Within DFT (r2SCAN), MnIn2S2Se2 (space group P1, triclinic) is found to have a magnetic moment per atom of 0.71 μB/atom.
Within SOGGA, L12 Ni3Co (space group Pm-3m) (+1.6% biaxial strain in the (001) plane) is found to have a magnetic moment per atom of 0.90 μB/atom. In the lab, unstrained Ni3Co (Fm-3m) shows a saturation moment per atom of 0.9 μB (extrapolated to 0 K and infinite field, magnetic induction).
Within hybrid DFT (HSE06), the chromium titanium arsenide CrTiAs2 (space group P-3m1, trigonal) (keeping the CrHfAs2 lattice) is found to have a magnetic moment per atom of 0.00 μB/atom.
Within MS0, Gd2CN2O2 (space group P-3m1, trigonal) is found to have a magnetic moment per atom of 2.00 μB/atom.
Within DFT (PBEsol), the titanium nitride TiN (space group P-6m2, hexagonal) is found to have a magnetic moment per atom of 0.21 μB/atom.
MnCo2Al (space group Fm-3m) was studied in r²SCAN-L, where its magnetic moment per atom equals 1.01 μB/atom. As measured, it has a saturation moment per atom of 1.01 μB (bulk).
BaMoAsO6 (space group P312, trigonal) was studied in DFT (PBEsol), where its magnetic moment per atom equals 0.01 μB/atom.
YTiBr6 (space group R3) was studied in rVV10, where its magnetic moment per atom equals 0.12 μB/atom.
Within hybrid DFT (HSE06), RbNiAsF6 (space group P3) is found to have a magnetic moment per atom of 0.22 μB/atom.
Within DFT (PBEsol), the iron germanide Fe5Ge (space group P-3m1, trigonal) is found to have a magnetic moment per atom of 1.64 μB/atom.
Within DFT (PBEsol), the manganese silicide MnSi4 (space group Im-3m, cubic) (keeping the MnGe4 lattice) is found to have a magnetic moment per atom of 0.45 μB/atom.
LiRuF6 (space group P312) (+2.4% biaxial strain in the (0001) plane, other dimensions held) was studied in DFT (PBEsol), where its magnetic moment per atom equals 0.38 μB/atom.
Within rev-vdW-DF2+SOC, Sr2K2NiO2Se2 (space group I4/mmm, tetragonal) is found to have a magnetic moment per atom of 0.14 μB/atom.
Nb2Rh2BiSb (space group P-4m2) was studied in DFT (r2SCAN) (remark: doubtful), where its magnetic moment per atom equals 0.33 μB/atom.
Within DFT-LDA, the Sc-Zr-Ti-Co compound Sc3Zr2TiCo6 (space group Cmmm, orthorhombic) (+2.4% (001) biaxial strain) is found to have a magnetic moment per atom of 0.14 μB/atom.
Within DFT (PBEsol), CeCuSeTe (space group R-3m, rhombohedral) is found to have a magnetic moment per atom of 0.23 μB/atom.